{"compound": "Ru(PF3)5* → Ru(PF3)4* + PF3* on NH-precovered Ru(0001) (5.7 NH/nm²)", "system": "periodic surface cell of 1.59 square nanometres", "method": "r²SCAN+rVV10//rev-vdW-DF2", "remark": "the same calculation in rev-vdW-DF2 missed its lab check on clean surfaces' barriers; only an estimate, as no saddle converged; the clean surface's value is doubtful", "energy of the transition state less that on the clean surface, both relative to the gas [eV]": 1.09}
{"compound": "dissociation of adsorbed CH3CH2OH to adsorbed CH3CH2O and H on Mo(110) with 2.3 preadsorbed acetylacetonate ligands per nm²", "system": "1.75 nm² cell, acac: acetylacetonate", "method": "RPBE//rev-vdW-DF2", "remark": "the layer has a lower arrangement that the search missed; the barrier may be too high, as the path starts above the reactants' lowest state; the clean surface's cell may differ in width", "energy of the transition state less that on the clean surface, both relative to the gas [eV]": 0.79}
{"compound": "SiHCl3* → SiCl3* + H* on Mo3Si(110), Si-terminated, 3.7 PF3 nm⁻² precoverage", "system": "periodic surface cell of 1.35 square nanometres", "method": "optB88-vdW//rev-vdW-DF2", "remark": "the same calculation in rev-vdW-DF2 missed its lab check on clean surfaces' barriers; it binds differently on the clean surface; the clean surface's value is doubtful", "energy of the transition state less that on the clean surface, both relative to the gas [eV]": 0.31}
{"compound": "Ir(acac)(CO)2* → Ir(CH3C(O)CC(CH3)O)(CO)2* + H* on Ir(111) with an Zn precoverage of 15.5 per nm²", "system": "1.61 nm² cell, acac: acetylacetonate", "method": "r²SCAN+rVV10//rev-vdW-DF2", "remark": "the same calculation in rev-vdW-DF2 missed its lab check on clean surfaces' barriers; it binds differently on the clean surface", "energy of the transition state less that on the clean surface, both relative to the gas [eV]": 4.12}